First-principles data

At the PBEsol level, PbSiGe₂ [Pmn2₁] shows a mean density of states in a window of roughly ±0.4 eV centred on EF of 0.134 states/eV per atom. According to PBEsol, substitutional palladium on the platinum site in CoPtNi [P4/nmm] (25% Pd doping) has a length of lattice vector a of 2.625 Å, a c lattice constant of 10.49 Å, a ⟨dNN⟩ (dopant site, 12-fold coordination) of 2.618 Å and a lattice volume change on a per-atom basis of -0.413 %. At the r²SCAN level, a neutral vacancy on the titanium sublattice in ordered Hf₀.₅Ti₀.₅C [P4/mmm] (32-atom supercell, referenced to the pure elements) shows a defect formation enthalpy ΔHf of 8.76 eV. According to PBE, the ordered Ga₀.₅Al₀.₅(100) surface [Aem2] (9.1 Å thick layer) (remark: doubtful) has a mean density of states in a window of roughly ±0.2 eV centred on EF of 0.225 states/eV per atom. At the PBEsol level, a neutral native nitrogen interstitial in HfZr₅N₆ [C2/m] (24-atom supercell, referenced to the pure elements) shows a defect formation enthalpy ΔHf of 3.00 eV. According to SevenNet-l3i5 (machine-learned potential), La₂ScAlO₆ [Cm] has a Voigt–Reuss–Hill shear modulus of 45.72 GPa, an E_VRH of 120.8 GPa, a frequency of the highest optical mode at Γ in the computed cell of 616.3 cm-1, a mixing energy relative to LaScO₃ and LaAlO₃ in the C2/m structure of 18.03 meV atom⁻¹, a νH of 0.321 and a polycrystalline longitudinal sound velocity of 6.033 km s⁻¹. At the AM05 level, a neutral aluminum-on-niobium antisite in aluminium niobate (AlNbO₄) [I4̄m2] (cell size N_atoms = 30) shows a calculated maximum gap around the Fermi energy of 2.107 eV and a calculated HOMO-LUMO energy gap ΔEHL of 0.281 eV. At the PBEsol level, perovskite barium zirconium sulfide [Pnma] shows a mean atomic volume of 24.4 Å³/atom. According to r²SCAN, ordered Sc₀.₅Al₀.₅N [P4/mmm] has a calculated lowest direct bandgap of 1.113 eV. According to HSE06@PBE, an ultrathin sheet of ordered Sn₀.₅Ge₀.₅S₂ has a calculated maximum gap around the Fermi energy of 2.304 eV and a calculated HOMO-LUMO energy gap ΔEHL of 2.304 eV. At the LDA level, AlGaAs2 [P4/mmm] shows a mean density of states in a window of roughly ±0.4 eV centred on EF of 0.438 states/eV per atom. At the r2SCAN+D4 level, a sheet of Sb4Se3Te3 [C2/m] (2 layers) shows a harmonic average of the effective mass of holes over crystal directions of 0.397 m_0. At the PBE level, the Li₂PdH₄(101) surface [I4/mmm] (3.7 Å thick layer) shows an ionisation energy of 5.59 eV. At the MS2 level, Hf₂TiVO₈ [Cm] (remark: doubtful: it includes the strain energy of another functional's geometry) shows an E_f of -3.06 eV atom⁻¹. According to MACE-MPA-0 (machine-learned potential), the (11-20) surface of TaSiC2 [R3m] (8.0 Å film) has a surface formation energy of 1.69 J m⁻². According to SevenNet-l3i5 (machine-learned potential), MgZnGe₄O₁₀ [Amm2] has an E_f of -1.69 eV atom⁻¹. At the PBE level, a neutral zinc-on-tellurium antisite in zinc telluride (ZnTe) [I4̄m2] (in-plane strain: +1.2% biaxial, plane: (001), cell size: 32 atoms, μ_Te at the Te-rich limit) shows a defect formation enthalpy ΔHf of 4.49 eV. According to WC, the BaPbH₆(112̄0) surface [R3̄m] (10.9 Å thick layer) has an electron affinity χ of 4.51 eV. At the PBEsol level, the (110) surface of Be3ZnO4 [Amm2] (5.1 Å film) shows a calculated lowest direct bandgap of 2.980 eV. According to r²SCAN, Ni₃Sn₃Bi [Cm] has a length of lattice vector a of 12.37 Å, a unit cell dimension b of 4.099 Å, a c lattice constant of 5.278 Å, a volumetric mass density of 9.484 g/cm^3, a nearest-neighbor distance averaged over all atoms of 2.607 Å and a β (conventional cell) of 104.0 °. At the PBE+D3(BJ) level, ReWS₂Se₂ [Pm] shows a mean atomic volume of 18.2 Å³/atom. According to PBEsol, ordered TiGe₀.₅Si₁.₅ [C2] has a mean density of states in a window of roughly ±0.2 eV centred on EF of 0.362 states/eV per atom. At the PBE level, substitutional tin on the arsenic site in Li₂MnCoAs₂ [P4̄m2] (12.5% Sn doping) (remark: doubtful) shows a mean density of states in a window of roughly ±0.4 eV centred on EF of 0.549 states/eV per atom, a spin polarization near EF of -3.55 %, a cell spin magnetic moment of 7.314 μ_B and a maximum local spin moment of 2.580 μ_B. At the PBEsol level, GaAlNAs [P3m1] shows an E_f of -0.37 eV atom⁻¹.